Simulation summary

Crystal & Space group & Case & Theory & Remark & Result \\
\hline
Ba3NbTi2O9 & P-3m1 & neutral Ti vacancy, 30-atom cell & r2SCAN & - & average outward relaxation of the first-neighbor shell around the defect 0.175 Å; maximum change in position of a host atom 0.205 Å \\
Ti4Co7Si6 & Im-3m & neutral Si vacancy, 34-atom cell & r2SCAN & - & average outward relaxation of the first-neighbor shell around the defect 0.015 Å; maximum change in position of a host atom 0.177 Å \\
In4Al2P3As3 & Pmm2 & neutral As-on-In antisite (site 3 of 4), 24-atom cell & r2SCAN & - & average outward relaxation of the first-neighbor shell around the defect -0.002 Å; maximum change in position of a host atom 0.018 Å \\
tetragonal Co-Pd-In compound CoPd12In3 & No. 123 & V_In^{0} (site 1 of 2), 32 atoms/cell & PBEsol & - & average outward relaxation of the first-neighbor shell around the defect -0.042 Å; maximum change in position of a host atom 0.073 Å \\
monoclinic ordered Sn0.5Si3.5C & No. 8 & V_C^{0} (next to 2 Si), 30 atoms/cell & r2SCAN & doubtful: the result may have an error that comes from the set-up or the analysis & average outward relaxation of the first-neighbor shell around the defect -0.021 Å \\
TaNbCo3Al3 & P4mm & neutral Al vacancy (12-fold site), 32-atom cell & r2SCAN & - & average outward relaxation of the first-neighbor shell around the defect -0.022 Å; maximum change in position of a host atom 0.134 Å \\
tetragonal Mo-Co compound MoCo3 & No. 139 & Co_Mo^{0}, 32 atoms/cell & r2SCAN & - & average outward relaxation of the first-neighbor shell around the defect -0.053 Å; maximum change in position of a host atom 0.063 Å \\
triclinic Ag-Zn-Al compound Ag3Zn4Al4 & No. 2 & Zn_Al^{0} (next to 4 Ag, 3 Al and 5 Zn), 33 atoms/cell & r2SCAN & - & average outward relaxation of the first-neighbor shell around the defect -0.009 Å; maximum change in position of a host atom 0.033 Å \\